First-principles data

r²SCAN predicts that the (0 1 0) facet of cesium tribromide in No. 62 (16.4 Å thick film) has a surface energy γ of 0.08 J/m². HSE06 predicts that the (1 1 0) facet of rutile magnesium fluoride (9.8 Å thick film) has a surface energy γ of 0.66 J/m². BEEF-vdW predicts that the (1 0 0) facet of TiTa2W2Mo4 in No. 12 (6.4 Å thick film) (remark: doubtful: it includes the strain energy of another functional's geometry) has a surface energy γ of 3.28 J/m². HSE06 predicts that the (1 0 1) facet of NbNi4Al5 in No. 123 (8.4 Å thick film) (remark: doubtful: it includes the strain energy of another functional's geometry) has a surface energy γ of 2.39 J/m². MACE-MPA-0 (machine-learned potential) predicts that the (1 1 0) facet of Hf3Pd5 in No. 123 (12.0 Å thick film) has a surface energy γ of 1.35 J/m². r²SCAN gives the (10-10) facet of dimolybdenum carbide in No. 162 (9.0 Å thick film) a surface energy γ of 3.18 J/m². PBEsol+SOC predicts that the (10-10) surface of UHg2 in P6/mmm (8.8 Å film) (remark: doubtful: the reference from which the result counts may be unsound) has a surface energy γ of 1.12 J/m². GGA-PBEsol predicts that the (0 1 0) facet of V2Ti2O7 in No. 12 (8.6 Å thick film) has a surface energy γ of 0.92 J/m². r²SCAN predicts that the (0 0 1) facet of K2NiF4-type potassium tetrafluorocobaltate(II) (19.6 Å thick film) has a surface energy γ of 0.23 J/m². PBEsol+SOC predicts that the (1 1 0) facet of PuRu in No. 221 (9.4 Å thick film) (remark: doubtful) has a surface energy γ of 1.39 J/m². GGA-PBEsol predicts that the (11-20) facet of Pd2NiGe4 in No. 166 (9.6 Å thick film) has a surface energy γ of 1.10 J/m². LDA gives the (1 0 0) facet of stannite copper cadmium germanium sulfide (13.6 Å thick film) (remark: doubtful: it includes the strain energy of another functional's geometry) a surface energy γ of 1.09 J/m². r2SCAN+rVV10 predicts that the (1 0 0) facet of Ir3Rh in No. 139 (9.5 Å thick film) has a surface energy γ of 3.49 J/m². HSE06 gives the (1 0 0) facet of Zr4Zn2S in No. 12 (8.9 Å thick film) (remark: doubtful: it includes the strain energy of another functional's geometry) a surface energy γ of 1.89 J/m². LDA gives the (11-20) facet of magnesia in No. 186 (6.5 Å thick film) (remark: doubtful: it includes the strain energy of another functional's geometry) a surface energy γ of 1.56 J/m². Experiment gives MgO (Fm-3m) a mean surface energy of 1 J/m² (298 K). GGA-PBEsol gives the (1 0 0) facet of ScFeC2 in No. 129 (8.3 Å thick film) a surface energy γ of 2.36 J/m².